{"formula": "bare ZrN(100)", "case": "ordered monolayer of the thiol C6H6S (R-SH → RS* + ½ H2, R = phenyl)", "xc": "optB88-vdW on rev-vdW-DF2 geometries", "remark": "not checked against measurements; a small difference, which magnifies errors", "ΔE per added molecule (3.18 → 3.82 molecules/nm², ΔE < 0 favorable) [eV]": -1.7, "ΔE per added molecule (3.82 → 4.77 molecules/nm², ΔE < 0 favorable) [eV]": -1.6}